Task: estimate the r²SCAN result for the (101) Zr₂GaSi₃ surface [Pmma].
Answer: work function 4.4 eV

Q: What does HSE06+D3 give for Dy₂Mg₂NiCuBi₄ [Pmm2]?
A: The heat of formation is -0.6 eV atom⁻¹.

Q: What does r²SCAN give for the (110) MgSc₃Rh₄Te₄ surface [P4̄3m]?
A: The E_ad (intact H₂, r2SCAN) is -0.18 eV.

Task: estimate the r2SCAN+U result for MgAl₈V₃O₁₆ [P1].
Answer: modulus of rigidity (G) 108 GPa and Young's modulus 277 GPa

Task: estimate the r²SCAN result for TiV₂N₃ [P3̄m1].
Answer: net magnetic moment μ 0.0 μB per atom

Task: estimate the r2SCAN+rVV10 result for HgBeO₂ [P1].
Answer: net magnetic moment μ 0.0 μB per atom

Task: estimate the r2SCAN+rVV10 result for SrThSb [P4/nmm].
Answer: heat of formation -0.8 eV atom⁻¹

Q: What does r²SCAN give for Mg₄RuO₅ [C2/m]?
A: The modulus of rigidity (G) is 113 GPa and the Young's modulus is 281 GPa.